Computed values

Q: What does HSE06 give for a substitutional N impurity at the O site in monoclinic Cs₂WO₂F₄ (space group C2/m, No. 12) (substitution level 1/8)?
A: The theoretical widest gap near the Fermi level is 2.440 eV, the theoretical gap between filled and empty levels is 2.440 eV, the net spin moment of the cell is 1 μB and the largest spin moment on one atom is 0.674 μB.

Task: estimate the HSE06 result for Ge23Se (space group P1) (close pair).
Answer: theoretical widest gap near the Fermi level 0.367 eV and theoretical gap between filled and empty levels 0.041 eV

Measurements on undoped BeO (adamantine) find a band gap of 10.5 eV (300 K).
Task: estimate the PBEsol+D3 result for Cl substituting for O in BeO (space group Pm-3n) (1 in 24).
Answer: theoretical widest gap near the Fermi level 4.473 eV and theoretical gap between filled and empty levels 0.000 eV

Q: What does r2SCAN+D3(BJ)-ATM give for rhombohedral Ga₇P₃As₄ (space group R3m, No. 160)?
A: The theoretical widest gap near the Fermi level is 1.312 eV and the theoretical gap between filled and empty levels is 1.312 eV.

Task: estimate the HSE06 result for a neutral Sb-on-P antisite (site 5 of 7) in In7GaP7Sb (space group Cm) (32-atom cell).
Answer: theoretical widest gap near the Fermi level 0.548 eV and theoretical gap between filled and empty levels 0.548 eV

Task: estimate the HSE06+D3(BJ) result for OsCl4 (space group Cmmm).
Answer: theoretical widest gap near the Fermi level 2.025 eV, theoretical gap between filled and empty levels 2.025 eV and largest spin moment on one atom 1.270 μB

Q: What does HISS give for As substituting for Te in Mg3Se2Te (space group Cc) (1 in 8)?
A: The theoretical widest gap near the Fermi level is 1.788 eV, the theoretical gap between filled and empty levels is 1.640 eV, the net spin moment of the cell is 1 μB and the largest spin moment on one atom is 0.445 μB.

Task: estimate the HSE06 result for a neutral missing Si atom in monoclinic Cs₂SiS₃ (space group C2/m, No. 12) (periodic cell with 36 atoms).
Answer: theoretical widest gap near the Fermi level 1.769 eV, theoretical gap between filled and empty levels 1.471 eV, net spin moment of the cell 2 μB and largest spin moment on one atom 0.514 μB

Task: estimate the HSE06 result for a substitutional N impurity at the O site (site 2 of 3) in monoclinic SrHfV₂O₈ (space group C2/m, No. 12) (substitution level 1/32).
Answer: theoretical widest gap near the Fermi level 2.145 eV, theoretical gap between filled and empty levels 2.145 eV, net spin moment of the cell 1 μB and largest spin moment on one atom 0.610 μB

Task: estimate the DD-r2SCANH result for a substitutional F impurity at the N site in cubic CuBC₄N₄ (space group P4̄3m, No. 215) (substitution level 1/16) (remark: doubtful).
Answer: theoretical widest gap near the Fermi level 4.619 eV

Task: estimate the LDA result for an atomically thin sheet of ZrTeS₄.
Answer: theoretical widest gap near the Fermi level 1.126 eV and theoretical gap between filled and empty levels 1.126 eV

Q: What does PBEsol give for a substitutional Te impurity at the As site (site 3 of 3) in monoclinic Ga₂Al₄P₃As₃ (space group Pm, No. 6) (substitution level 1/6)?
A: The theoretical widest gap near the Fermi level is 1.291 eV and the theoretical gap between filled and empty levels is 0.000 eV.